DFT results

rev-vdW-DF2 run on bond-breaking step that turns adsorbed CH2C into adsorbed CHC plus hydrogen adatom on Al/Ni-terminated NiAl(110) (remark: this method missed its lab check) finished: forward barrier E_a,fwd, referenced to the adsorbed reactant = 0.90 eV